{"compound": "carbon tetrachloride", "space_group": "I-42m", "method": "HSE06+D3", "volume [Å³/atom]": 28.2}
{"compound": "tungsten indium gallium oxide W2InGaO8", "space_group": "Imm2", "system": "at a pressure of 1.5 GPa", "method": "MACE-MPA-0 (machine-learned potential)", "volume [Å³/atom]": 11.9}